Crystal	Case	Theory	Remark	Result
amorphous HfO2 with 6.7 OH per nm²	reaction [C6H5FN]* + HfCl4 → Cl* + [C6H5FN]HfCl3 at a full inhibitor layer of FC6H4NH2 (bound by FC6H4NH2 + OH* → C6H5NF* + H2O; 3.3 per nm²), less one molecule per cell,, 1.19 nm² cell	ωB97M-V//r²SCAN+rVV10	not checked against measurements; one patch of a glass that a learned potential made	energy of the separated products relative to the separated reactants -0.02 eV
pristine (100) surface of TiN	reaction Hf(MeCp)2Me2 → C14H19Hf* + H* (by C-H scission, with the H going to the surface's N; Hf(MeCp)2Me2 = dimethylbis(methylcyclopentadienyl)hafnium), 1.78 nm² supercell	r²SCAN+rVV10	not checked against measurements	final-state energy with products adsorbed, relative to reactants at infinite separation -0.27 eV